V<sub>3</sub>Pt on top of ZnS (001); r2SCAN; interfacial energy 1.21 J m-2
Be on top of AlP (001); r2SCAN; interfacial energy 1.77 J m-2
NiZn on top of AlN (0001); r2SCAN; interfacial energy 2.02 J m-2
Ni3Ge on GaAs(001); r2SCAN; interfacial energy 1.11 J m-2
PdGa on O-terminated diamond(001); r2SCAN; interfacial energy -1.51 J m-2
PtAl2 on InGaP2(001); r2SCAN; interfacial energy 0.81 J m-2
Tb on 6H-SiC(000-1); r2SCAN; interfacial energy 0.15 J m-2
ZrB<sub>12</sub> on top of Ge (110); r2SCAN; interfacial energy 1.30 J m-2